{"formula": "*CH3C(O)O + *O → *CH2C(O)O + *OH on Mo(110)", "xc": "harmonic transition-state theory on rev-vdW-DF2", "remark": "this method missed its lab check on barriers", "log10 of the forward rate constant in s⁻¹ (200 °C, per site at unit coverages)": -1.2, "log10 of the forward rate constant in s⁻¹ (300 °C, per site at unit coverages)": 1.2, "log10 of the forward rate constant in s⁻¹ (400 °C, per site at unit coverages)": 2.9, "log10 of the backward rate constant in s⁻¹ (300 °C, per site at unit coverages)": 9.1}
{"formula": "am-SiO2 with a surface concentration of 4.1 Si-CH3 moieties per nm²", "case": "Br atom (bonded to Hf; one of 4 alike) of intact adsorbed HfBr4, surface coverage 0.69 nm⁻²", "xc": "r²SCAN ΔSCF on r²SCAN+rVV10 geometries", "remark": "its lab check passed, but had no case like this; one small patch, and a learned potential made the glass", "core-level Br 3d5/2 binding energy (from the vacuum level of the adsorbate-free surface, calibrated to one measured line) [eV]": 73.43}
{"formula": "Ti in place of one Ni atom 0.1 Å below the Ni/Si-terminated NiSi(010) surface", "case": "axes b < a < c, Ti relaxes off the site", "xc": "rev-vdW-DF2", "remark": "this method missed its lab check on pure metals", "substitution energy (Ti taken from solid Ti, Ni returned to ferromagnetic solid Ni) [eV]": 0.16, "segregation energy (from the like site 5.0 Å deep, negative if this site is favored) [eV]": -1.18}
{"formula": "monoclinic (P21/c) HfO2 with Y on 12.5% of the cation sites and F on 6.25% of the anion sites", "case": "stress-free, one quasi-random Hf28Y4O60F4 cell", "xc": "r²SCAN+rVV10", "remark": "not checked against measurements", "Hill bulk modulus [GPa]": 190, "Hill shear modulus [GPa]": 94}